Calculated properties

We ran binary-encounter-Bethe (BEB) theory on G0W0 levels//ωB97X-D3(BJ) on gaseous Zn(SiMe3)2 (name: bis(trimethylsilyl)zinc) (remark: not checked against measurements) and found that its electron impact energy at maximum σ_ion is 67 eV.

When an intermediate of the gas-phase ligand exchange InCl3 + BBr3 → InBrCl2 + BBr2Cl (singlet, with both the old and the new bonds) is calculated with ωB97X-D3(BJ), the ΔS(298 K, 1 bar) relative to separated reactants is -159.0 J/(mol K) and the Hirshfeld fragment charge (first reactant) is 0.10 e.

When an O atom (bonded to 1 In and 4 Zn; 3.49 Å from the defect) at interstitial H (charge +1; as a hydroxyl; nearest metals Zn at 2.3 Å, Zn at 2.4 Å, Zn at 2.6 Å, Zn at 2.6 Å and Zn at 2.6 Å) in amorphous In-Zn oxide (In:Zn = 1:2) is calculated with DFT-r2SCAN (remark: such values missed their lab check; a learned potential made the glass), the ¹⁷O quadrupole coupling constant (C_Q) is -1.48 MHz and the EFG asymmetry parameter η is 0.77.

We ran ωB97M-V//ωB97X-D3(BJ) on the gas-phase ion-pair formation e⁻ + CrO2(NMe2)2 → CrO(NMe2)2⁺ + O⁻ + e⁻ (remark: not checked against measurements; the double hybrid and the other functionals disagree; spin-contaminated) and found that its thermochemical threshold at 0 K is 10.16 eV.

When the ligand transfer F* + Zn(CH3)2 → CH3* + ZnF(CH3), which hands CH3 to a top Hf atom (originally bonded to 5 F and 3 O) on fluorinated monoclinic HfO2(-111), with 18.3 F per nm² (1.31 nm² cell) is calculated with ωB97M-V//r2SCAN+rVV10 (remark: not checked against measurements; the starting site has a lower form; the surface is metastable, as it has a lower form), the energy of the most stable bound configuration located relative to reactants at infinite separation is -0.76 eV and the energy change from the most tightly bound state found to the separated products is 1.94 eV.

We ran r2SCAN+rVV10 on the reaction Hf-N + H2 → Hf-H + H-N of one molecule with one Hf-N bond in amorphous Hf2Si2O5N2 (at one 2.22 Å bond picked as typical, with the attacked Hf bonded to 3 O and 4 N, and the leaving N to 4 Hf at angles of 94°, 112° and 113° to the bond, with the molecule beside it, before it reacts) (remark: a learned potential made the glass) and found that its Bader atomic charge Q of the attacked hafnium centre is 2.51 e, its AIM charge on the departing nitrogen atom is -1.71 e, its partial charge (Bader) on the attacking H of the molecule is -0.01 e and its Bader charge q(H) of the transferred atom is 0.01 e.

We ran DFT-HSE06 on Fe adatom on free-standing monolayer 2H-MoSe2 (remark: the defect holds the carrier little better than the perfect sheet does; the same atoms are lower as another defect; such values missed their lab check) and found that its transition level ε(0/-) measured from the VBM is 2.15 eV, its transition level ε(0/-) measured down from the CBM is -0.17 eV and its ε(0/-1) vs. vacuum is -3.57 eV.

When a surface Si atom (bonded to 3 N, and to F of the adsorbate; 0.2 Å below the adsorbate-free surface's top heavy atom; one of 3 alike) beside reacted NF3 (split into N (on N) and 3 × F (on Si)) on bare β-Si3N4(0001) (coverage 0.67 per nm²) is calculated with r2SCAN on r2SCAN+rVV10 geometries (remark: the surface is metastable, as it has a lower form; other products may be lower), the atoms-in-molecules (AIM) charge on Si in the ground state is 3.13 e, the q_Bader(Si) with the core hole (hole charge included) is 3.18 e and the peak-to-peak variation of the initial-state silicon 2p3/2 shift among like atoms is 0.35 eV.

We ran PBE0-D3(BJ)/SMD//B3LYP-D4 on the aqueous cleavage of the Si-Ge bond of SiH2(GeH3)-GeH3 (a cluster model of SiGe) by OH⁻ (6 further explicit waters, etchant at 1 mol/L, an alternative to the lowest path found, direct path with no adduct) (remark: this method missed its lab check; ωB97M-V's barriers for Ge and SiGe are far above those from measured etch rates) and found that its maximum Gibbs energy rise from the reactants or any minimum to a later transition state at 25 °C is 58.7 kJ mol⁻¹.

When the O_C–O_C pair in cubic C (No. 227) (C_2h configuration in charge state -2) is calculated with PBEsol at r2SCAN's lattice, the d_avg(O–C) for the second of two defect O atoms (2 C neighbors) is 1.367 angstrom and the ⟨d(O–C)⟩ over 2 C neighbors of one of the defect's two O atoms is 1.367 angstrom.

We ran optB86b-vdW on r2SCAN geometries on Rh on Al's site in AuAl2 (Fm-3m) (remark: not checked against measurements) and found that its Rh impurity formation energy, referenced to bulk Rh and bulk Al is 1.06 eV.

We ran TASK on an O vacancy near the interface of nitrided SiO2 on 4H-SiC(11-20) (4.6 Å into the amorphous SiO2 from interface 1, at a site bonded to 2 Si) (remark: one site in one model; shallow levels aren't counted) and found that its thermodynamically stable charge state over the entire 4H-SiC band gap is 0.00 e.

When the Li_V defect in trigonal V2N (No. 162) is calculated with PBEsol on r2SCAN geometries (remark: not checked against measurements), the Li impurity formation energy, referenced to bulk Li and bulk V is 1.35 eV.

When the etch reaction W(s) + 6 CO(g) → W(CO)6(g) of bulk W (Im-3m) is calculated with rev-vdW-DF2//r2SCAN+rVV10 (remark: not checked against measurements), the overall reaction energy per atom removed is -4.96 eV.

When vacancy-assisted Ca migration in hexagonal MoC (No. 187) (replacing molybdenum, with a molybdenum-site vacancy as its partner) is calculated with PBEsol on r2SCAN geometries (remark: not checked against measurements; the host rearranges differently round the pair and the lone vacancy), the solute–vacancy binding energy (positive = attractive) is 1.89 eV.

When an isolated slab with 6 metal-atom layers built from bulk ferroelectric Pca21 Hf0.5Zr0.5O2 in the (010) orientation (polar axis c, Hf and Zr in alternate planes, 2×1 cell, bare, doped with 2 La for Hf and 1 O vacancy per 53 Å² cell, dopants in the outermost cation layer) is calculated with r2SCAN on r2SCAN+rVV10 geometries (remark: the same calculation in r2SCAN+rVV10 missed its lab check; includes a lasting rearrangement of the host; the doped film is only metastable with the dopants in the middle), the segregation energy relative to the film center (negative if favorable) is -0.694 eV per La.